First-principles data

At the the RPA on formation and cohesion (on PBEsol's orbitals) level, TiPd2Al3 [No. 123] (remark: from hcp Ti) shows a RPA formation energy of -0.74 eV atom⁻¹. According to diffusion Monte Carlo on cohesion (with LDA's fixed nodes), AsSeBr [No. 156] has a cohesive energy E_coh from diffusion quantum Monte Carlo of 2.50 eV atom⁻¹.